Computed values

Formula; Case; Method; Remark; Result
Nb in place of one Rh atom in the top plane of the Rh(111) surface; -; rev-vdW-DF2; this method missed its lab check on pure metals; "substitution energy (Nb taken from solid Nb, Rh returned to solid Rh) -1.66 eV; segregation energy (from the like site 4.3 Å deep, negative if this site is favored) 0.20 eV"
substitutional Sc impurity at a lattice site 1.5 Å beneath the (100) surface of W; -; rev-vdW-DF2; this method missed its lab check on pure metals; "substitution energy (Sc taken from solid Sc, W returned to solid W) 0.48 eV; segregation energy (from the like site 4.6 Å deep, negative if this site is favored) -0.13 eV"
Rh_Si in PtSi(011) (Si termination, depth 5.1 Å); c > a > b cell setting; r2SCAN+rVV10 on rescaled rev-vdW-DF2 geometries; the same calculation in rev-vdW-DF2 missed its lab check on pure metals; substitution energy (Rh taken from solid Rh, Si returned to solid Si) 1.67 eV
Pd on Ti's site in amorphous Ru50Ti50; mean over sites; RPBE on r2SCAN geometries; "not checked against measurements; a learned potential made the glass; only 1 site gave a value"; substitution energy (against bulk Pd and bulk Ti) 0.49 eV
Mg in place of one Ti atom 0.4 Å below the Si/Ti-terminated TiSi(210) surface; axes b < c < a; rev-vdW-DF2; this method missed its lab check on pure metals; "substitution energy (Mg taken from solid Mg, Ti returned to solid Ti) 0.79 eV; segregation energy (from the like site 5.1 Å deep, negative if this site is favored) -1.51 eV"
single Rh-for-Si substitution in the surface plane of Ti5Si3(0001) with mixed Si/Ti termination; -; r2SCAN+rVV10 on rescaled rev-vdW-DF2 geometries; "the same calculation in rev-vdW-DF2 missed its lab check on pure metals; the slab may have a lower magnetic state"; "substitution energy (Rh taken from solid Rh, Si returned to solid Si) 0.82 eV; segregation energy (from the like site 5.1 Å deep, negative if this site is favored) -0.38 eV"
Ga on Ni's site in amorphous Ni60Nb40; mean over sites; RPBE on r2SCAN geometries; "not checked against measurements; a learned potential made the glass; only 2 sites gave a value"; substitution energy (against bulk Ga and bulk Ni) -0.04 eV
rhodium substituted for one ruthenium atom 2.2 Å beneath the CsCl-type RuSi(110) surface terminated by both ruthenium and silicon; -; rev-vdW-DF2; this method missed its lab check on pure metals; "substitution energy (Rh taken from solid Rh, Ru returned to solid Ru) -0.28 eV; segregation energy (from the like site 4.2 Å deep, negative if this site is favored) -0.17 eV"
Mo/Si-terminated tetragonal MoSi2(110) with one Si atom 2.3 Å below the surface replaced by Ir; -; BEEF-vdW on rescaled rev-vdW-DF2 geometries; the same calculation in rev-vdW-DF2 missed its lab check on pure metals; "substitution energy (Ir taken from solid Ir, Si returned to solid Si) 2.26 eV; segregation energy (from the like site 4.5 Å deep, negative if this site is favored) -0.58 eV"
Ni_Ti in C49-TiSi2(021) (Si termination, site depth 1.3 Å); lattice parameters a < c < b, relaxed Ni sits off-site; rev-vdW-DF2; "this method missed its lab check on pure metals; the real surface would probably be partly covered by its own adatoms"; "substitution energy (Ni taken from ferromagnetic solid Ni, Ti returned to solid Ti) 1.90 eV; segregation energy (from the like site 4.5 Å deep, negative if this site is favored) -0.57 eV"
substitutional Co impurity at a lattice site 4.1 Å beneath the (111) surface of Cu; -; r2SCAN+rVV10 on rescaled rev-vdW-DF2 geometries; "the same calculation in rev-vdW-DF2 missed its lab check on pure metals; its moment differs between functionals, so its structure may too"; substitution energy (Co taken from ferromagnetic solid Co, Cu returned to solid Cu) 0.50 eV
Pd substituting for one Mo atom 4.0 Å beneath the stepped Mo(321) surface; -; rev-vdW-DF2; this method missed its lab check on pure metals; substitution energy (Pd taken from solid Pd, Mo returned to solid Mo) 0.79 eV
one gallium atom incorporated on the silicon sublattice of NiSi at 1.6 Å below the Ni/Si-terminated (010) face; c > a > b cell setting; rev-vdW-DF2; this method missed its lab check on pure metals; "substitution energy (Ga taken from gaseous GaH3 minus 3/2 H2, Si returned to solid Si) -1.06 eV; segregation energy (from the like site 5.0 Å deep, negative if this site is favored) 0.14 eV"
Zn in place of one Ru atom 4.4 Å below the Ru(10-11) surface; -; RPBE on rescaled rev-vdW-DF2 geometries; the same calculation in rev-vdW-DF2 missed its lab check on pure metals; substitution energy (Zn taken from solid Zn, Ru returned to solid Ru) 0.47 eV
Y on Zr's site in amorphous Ru50Zr50; mean over sites; PBEsol on r2SCAN geometries; "not checked against measurements; a learned potential made the glass; only 1 site gave a value"; substitution energy (against bulk Y and bulk Zr) 0.49 eV
Ga_Hf in a-Hf41Si11N48; site-averaged; RPBE on r2SCAN geometries; "not checked against measurements; a learned potential made the glass"; substitution energy (against bulk Ga and bulk Hf) 2.83 eV